crystal, symmetry, system, theory, remark, isotropic ²⁹Si hyperfine coupling a [MHz], axial ²⁹Si hyperfine coupling b (A∥ = a + 2b) [MHz]
4H-SiC, P63mc, "As on Si's site next to vanadium (V, which isn't a vacancy) on Si's site, 4H polytype, charge 0, spin 1, on the hexagonal site of Si and the quasi-cubic site of Si, about Cs symmetry, nucleus: Si with 4 C at 1.83 to 1.91 Å, 3.1 Å from the atom with the most spin, mean of 2 alike", PBEsol on HSE06 geometries, the isotropic part lacks core polarization, -18.7, -0.91